Calculated properties

r²SCAN+rVV10 gives Al_5 adsorbed on C54-phase TiSi$_2$(001), clean surface (lowest-energy non-flat-lying structure) (remark: the thin slab distorts; the surface is metastable, as it has a lower form) a shortest Al-Al distance within the cluster of 2.54 Å, a shortest distance to a surface Si atom of 2.40 Å, a net Hirshfeld spin moment on the cluster of 0.0 μB and an adhesion energy against the free cluster frozen in this shape (positive if bound) of 9.55 eV.
r²SCAN+rVV10 predicts that a cluster of 2 aluminum atoms on a silanized, (101)-oriented α-cristobalite SiO$_2$ substrate with 2.4 trimethylsilyloxy and 2.4 OH groups per square nanometre (lowest-energy non-flat-lying structure) (remark: may include a change of the surface itself; an atom lies within the surface) has a shortest Al-Al distance within the cluster of 2.73 Å, a shortest distance to a surface O atom of 2.10 Å, a net Bader charge on the cluster of 0.31 e, a net Hirshfeld spin moment on the cluster of 1.5 μB and an adhesion energy against the free cluster frozen in this shape (positive if bound) of 0.66 eV.